Simulation summary

Calculations on P substituting for S (site 1 of 4) in TaSn3S8 in P2/m (1 in 16) with HSE06+D3(BJ) yield a substitution energy E_sub of 2.36 eV.
Calculations on the Ba_Na defect in Rb2Na2ThO4 in C2/m, monoclinic (1-in-6 replacement) with PET-OMat-S (machine-learned potential) yield a substitution energy E_sub of -0.42 eV.
With r2SCAN meta-GGA, we obtain for the Li_Ag defect in AgAl6 in R-3m, rhombohedral (1-in-4 replacement) a substitution energy E_sub of -0.42 eV.
Calculations on the Hg_Ga defect (site 1 of 3) in InGa3As4 in Pm, monoclinic (1-in-12 replacement) with DFT (PBEsol) yield a substitution energy E_sub of 1.26 eV.